Computed values

transition-state theory on HSE06-D3(BJ)//r2SCAN+rVV10 with a ωB97M-V cluster correction predicts that the etch step (*O)2SiF2 + FNO(g) → (*O)SiF3 + *ONO (FNO breaking the Si-O back bond) on (0001) face of alpha-quartz SiO2 bearing 9.7 fluorine atoms per square nanometer (1.44 nm² supercell) (remark: r2SCAN+rVV10 missed its lab check on barriers; a lower path may exist) has a log10 of the rate of crossing the barrier in s⁻¹ (from the gas at 1 Torr, per free site, 25 °C) of -11.9, a log10 of the rate of crossing the barrier in s⁻¹ (from the gas at 1 Torr, per free site, 250 °C) of -6.6, a log10 of the rate of crossing the barrier in s⁻¹ (from the gas at 1 Torr, per free site, 600 °C) of -3.6 and a log10 of the rate constant of crossing the barrier in s⁻¹ (from the adsorbed state, 25 °C) of -3.4.

rev-vdW-DF2 gives the reaction SiCl3N(CH3)2* → N(CH3)2* + SiCl3* on Si/Ti-terminated C54-TiSi2(131) (axes a < b < c) (remark: this method missed its lab check; only an estimate, as no saddle converged; further bonds break past the saddle) an activation barrier from the adsorbed reactant of 0.93 eV and an energy of the transition state relative to the gas-phase reactant of -0.26 eV.

r2SCAN+rVV10 gives a (100)-oriented TiO2/HfO2 superlattice in the rutile structure (alternating 1 and 3 cation layers, zero stress, space group P2, axes of the ideal rutile cell) (remark: not checked against measurements; undoped rutile TiO2 comes out much too soft) a mean polar displacement of Ti along a of 0.000 Å, a mean polar displacement of Ti along b of 0.000 Å, a mean polar displacement of Ti along c of 0.253 Å and an ionic polarization from formal charges of 12.1 μC/cm².

HSE06 gives an O vacancy with added 2 H near the interface of amorphous SiO2 on amorphous InGaZnO4 (0.8 Å into the amorphous InGaZnO4 from interface 1) (remark: one site in one model; the passivant doesn't stay bonded at the defect; this method missed its lab check) an isotropic In-115 hyperfine coupling of the atom with the most spin (charge state +3) of 7541.8 MHz.

harmonic transition-state theory on RPBE//rev-vdW-DF2 predicts that the reaction Al(CH3)2Cl* + TiBr4* → Al(CH3)2BrCl* + TiBr3* on the Al-terminated Al3Ti(110) surface (remark: the program warned about an electronic state; only an estimate, as no saddle converged) has a log10 of the backward rate constant in s⁻¹ (300 °C, per site at unit coverages) of 6.5.

HSE06 on r2SCAN geometries gives a Ga atom (bonded to 4 O; 2.50 Å from the defect) at an O vacancy (charge +2; the missing O was bonded to 1 Ga and 2 Zn; nearest metals Zn at 2.2 Å, Ga at 2.5 Å, Zn at 2.8 Å, Ga at 3.1 Å and Ga at 3.5 Å) in amorphous InGaZnO4 (remark: such values missed their lab check; a learned potential made the glass) a quadrupole coupling C_Q of ⁷¹Ga of 23.5 MHz.

RPBE-D3//r2SCAN+rVV10 predicts that TiCl4 bound to hydroxylated α-Al2O3(0001), areal density of bridging OH 15.3/nm² (0.73 intact molecules per nm²) (remark: not checked against measurements) has an adsorption energy (negative if bound) of -1.04 eV.

r2SCAN+rVV10 predicts that polar orthorhombic (Pca21) ZrO2 with Ge on 6.25% of the cation sites (in-plane lattice fixed to the polar phase's (001) plane at -1% biaxial strain, most stable orientation of this phase, one Zr30Ge2O64 special quasirandom structure) has an effective coordination number of Ge of 5.7, a mean bond length of Ge of 1.920 Å, an effective coordination number of Zr of 6.6, a mean bond length of Zr of 2.131 Å, an effective coordination number of O of 3.2 and a mean bond length of O of 2.112 Å.